Calculated properties

- Au2Pt3 (space group No. 166): PET-OMat-S (machine-learned potential) second-order elastic constant C44 22.57 GPa, polycrystalline Poisson's ratio ν (Hill average) 0.409, polycrystalline longitudinal sound velocity 3.507 km s⁻¹, polycrystalline transverse sound velocity 1.377 km s⁻¹, Debye temperature (elastic) 182.8 K